Calculated properties

Task: estimate the r2SCAN result for intermetallic TiTaNi2Al4 (No. 25).
Answer: N(E) within ~0.2 eV of E_F 0.650 states/eV per atom

Q: What does rVV10 give for YGeTe3 (No. 162) (constrained to the ScGeTe3 lattice)?
A: The mean nearest-neighbour distance is 2.686 Å and the average Y-site bond length (6 nearest neighbors) is 3.094 Å.

Q: What does PBEsol give for intermetallic TiTa2Ru (No. 139)?
A: The N(E) within ~0.2 eV of E_F is 0.676 states/eV per atom, the Hill shear modulus is 89.96 GPa, the isotropic Young's modulus in the Voigt–Reuss–Hill (VRH) scheme is 236.8 GPa, the elastic constant C11 is 345.4 GPa, the elastic constant C12 is 165.4 GPa and the elastic constant C13 is 156.7 GPa.

Task: estimate the OFR2 result for intermetallic RuIrCu (No. 129) (remark: doubtful: it includes the strain energy of another functional's geometry).
Answer: E_form 0.04 eV per atom

Q: What does r²SCAN+D3(BJ) give for magnesium zinc lead bromide (MgZnPb2Br8) (No. 12)?
A: The crystal density is 5.171 g/cm³, the mean nearest-neighbour distance is 2.725 Å, the unit-cell parameter a is 12.55 Å, the cell length b is 7.984 Å, the unit cell dimension c is 9.442 Å and the lattice parameter β (conventional cell) is 129.1 degrees.

Task: estimate the r2SCAN result for In4NPAs2 (No. 156) (-1.5% (10-10) biaxial strain).
Answer: N(E) within ~0.2 eV of E_F 0.065 states/eV per atom, E_strained − E_unstrained 3.929 meV atom⁻¹ and direction-averaged in-plane stress σ_ip (positive for tension) -1.762 GPa

Task: estimate the r2SCAN result for Pb7S2Se2Te3 (No. 12).
Answer: volume 30.9 Å^3/atom

Q: What does AM05 give for SnMg2SiO6 (No. 12)?
A: The electron effective mass m* is 0.32 m_0.